When In3AlSc2Se6 (Cm) is calculated with MACE-MPA-0 (machine-learned potential), the K_0 is 36 GPa. We ran GGA-PBEsol on V2Zr2CN (P2/m) and found that its K_0 is 182 GPa. We ran MACE-MPA-0 (machine-learned potential) on V4NbTi (F-43m) and found that its K_0 is 152 GPa. We ran GGA-PBEsol on Pt2Nb (Fd-3m) and found that its K_0 is 267 GPa. We ran MEAM (force field) on FeNb5 (P4/mmm) and found that its K_0 is 174 GPa. When RuZr2 (P-3m1) is calculated with PET-MAD-S 1.6 (machine-learned potential), the K_0 is 126 GPa. When CuNiWTa (Pmmm) is calculated with HSE12, the K_0 is 230 GPa. When Y3CuSi2Al3 (P-62m) is calculated with PET-OMAD-S (machine-learned potential), the K_0 is 87 GPa. We ran rVV10 on Pt2TiS5Se (P3m1) and found that its K_0 is 47 GPa. We ran HSE06 on AlInZrHf (P4mm) and found that its K_0 is 107 GPa. We ran GGA-PBEsol on Cu8Ag (I4/mmm) and found that its K_0 is 160 GPa. When Hg7Se2Te5 (R3m) is calculated with PET-MAD-S 1.6 (machine-learned potential), the K_0 is 40 GPa. When Al3As2Sb (I-4m2) is calculated with PET-OMat-S+D3(BJ) (machine-learned potential), the K_0 is 66 GPa. We ran PET-OMAD-S (machine-learned potential) on In2AgAsSe2 (I-4m2) and found that its K_0 is 52 GPa. We ran HSE06 on Lu3MgO (Pmmm) and found that its K_0 is 67 GPa. We ran GGA-PBEsol on Hf2N2S (P-3m1) and found that its K_0 is 181 GPa. We ran GGA-PBEsol on ScLiSe2 (R-3m) and found that its K_0 is 50 GPa. When Sc3ZrSb2 (P-4m2) is calculated with PET-MAD-S 1.6 (machine-learned potential), the K_0 is 74 GPa. When LaYRhCu (Amm2) is calculated with PET-OMat-S (machine-learned potential), the K_0 is 69 GPa. We ran HSE06 on InGa3As3Sb (P3m1) and found that its K_0 is 61 GPa. When InPdTiLi (F-43m) is calculated with BEEF-vdW, the K_0 is 99 GPa. We ran SOGGA on CdCs2Cl2Br2 (I4/mmm) and found that its K_0 is 18 GPa. We ran PET-MAD-S 1.6+D3(BJ) (machine-learned potential) on In4BP3Sb2 (Cm) and found that its K_0 is 65 GPa. When Si3Te4 (R-3m) is calculated with rVV10, the K_0 is 35 GPa. We ran GGA-PBEsol on Na3ScY2O6 (C2/m) and found that its K_0 is 94 GPa. We ran LDA on SrBa2B2O6 (R-3m) and found that its K_0 is 91 GPa. When In3Ba2Ge (R-3m) is calculated with HSE06, the K_0 is 38 GPa. We ran EAM (force field) on Pd2Au3 (I4/mmm) and found that its K_0 is 176 GPa. When Ba4SbCl5 (Immm) is calculated with PET-OMat-S (machine-learned potential), the K_0 is 22 GPa. When Sr2AuAs (R-3m) is calculated with PET-OMat-S (machine-learned potential), the K_0 is 28 GPa. We ran LDA on InAlO3 (P63/mmc) and found that its K_0 is 213 GPa. When AlZnCuBa (R3m) is calculated with PET-MAD-S 1.6 (machine-learned potential), the K_0 is 48 GPa.